Calculated properties

compound  space group  system  theory  remark  result
Ti-Mn-Ga compound TiMn2Ga  Fm-3m  +2.4% biaxial strain in the (001) plane  GGA-PBEsol  doubtful; without LO-TO splitting  top zone-centre optical mode 285 cm⁻¹
strontium copper germanide (SrCuGe3)  I4mm  -  HSE12s  -  volume 20.3 Å^3/atom
Ag4Cl3Br  I-42m  -1.5% uniaxial strain along [001]  GGA-PBEsol  -  frequency of the lowest Γ-point optical mode (negative values denote imaginary frequencies) 15.26 cm⁻¹
Gd2AsO2  I4/mmm  -  HSE  -  formation energy from the elements -2.71 eV/atom
BiSbSSe2  P3m1  -  PBE0  -  calculated bandgap energy 1.18 eV
TiPH  F-43m  -  BLYP  -  density of states N(E) averaged over approximately EF ± 0.2 eV 0.712 states/eV per atom; Fermi velocity averaged over the Fermi surface 2.200 10⁵ m/s
Ga2Se2Te  I41md  +3% biaxial strain in the (100) plane  r²SCAN  -  E_strain 9.297 meV/atom; mean in-plane normal stress in the tension-positive convention 1.635 GPa
beryllium magnesium zinc sulfide (BeMgZn2S4)  P-42m  -1.5% biaxial strain in the (100) plane, other dimensions held  r²SCAN  -  calculated bandgap energy 3.64 eV
KRbRuS2Cl4  I-4m2  -  r2SCAN+D3(BJ)  -  formation energy from the elements -1.13 eV/atom
Ti2Au  I4/mmm  -  OFR2  -  formation energy from the elements -0.36 eV/atom
L12 NbRh3  -  -3% biaxial strain in the (111) plane, other dimensions held  PET-OMat-S (machine-learned potential)  without LO-TO splitting  top zone-centre optical mode 261 cm⁻¹
gold bismuth sulfide (AuBiS2)  R-3m  +0.75% biaxial strain in the (0001) plane  GGA-PBEsol  -  E_strain 0.435 meV/atom; mean in-plane normal stress in the tension-positive convention 0.328 GPa
Pb2SnSiAs4  I-4  -  HSE  -  calculated bandgap energy 0.41 eV
Rb2BiOF5  I4mm  -  PBE0  -  calculated bandgap energy 4.71 eV
Ti2FeIr2PdAl2  P-4m2  -  r²SCAN  -  a-axis length 4.216 Å; c 6.295 Å; calculated density 10.34 g/cm3; average distance from each atom to its closest neighbor 2.604 Å
Hf4TiS6Se4  P3m1  +1% uniaxial strain along [1-100]  PET-OMat-S+D3(BJ) (machine-learned potential)  -  frequency of the lowest Γ-point optical mode (negative values denote imaginary frequencies) 15.72 cm⁻¹
Ga5N3P2  R-3m  -  GGA-PBEsol  -  volume 12.0 Å^3/atom
yttrium lutetium boride (Y3LuB4)  Cm  +1.6% biaxial strain in the (001) plane, other dimensions held  GGA-PBEsol  without LO-TO splitting  top zone-centre optical mode 912 cm⁻¹
hafnium titanium nitride (HfTiN2)  Pmmn  -  GGA-PBEsol  -  volume 10.4 Å^3/atom
gallium aluminum telluride (GaAlTe3)  R3c  -  r²SCAN  without LO-TO splitting  top zone-centre optical mode 256 cm⁻¹
Ta-Mo-Co compound TaMoCo6  P-6m2  on the lattice of TaMoRh6  SCAN  doubtful  density of states N(E) averaged over approximately EF ± 0.2 eV 0.974 states/eV per atom; DOS spin polarization near EF -13.22 %; largest on-site spin moment 1.254 μB
zirconium titanium selenide (ZrTi2Se6)  P-3m1  -  HSE06+D3(BJ)  -  elastic stiffness constant C33 63.68 GPa; elastic stiffness constant C44 24.58 GPa; polycrystalline Poisson's ratio ν (Hill average) 0.184
MgHg3S2Se2  R-3m  -  r²SCAN  -  volume 21.6 Å^3/atom
Co-Cu compound Co7Cu  Fm-3m  -  EAM (force field)  -  G_VRH 61.11 GPa; Young's modulus (Voigt–Reuss–Hill average) 163.9 GPa; elastic stiffness constant C11 211.2 GPa; elastic stiffness constant C12 152.3 GPa; elastic stiffness constant C44 99.12 GPa; polycrystalline Poisson's ratio ν (Hill average) 0.341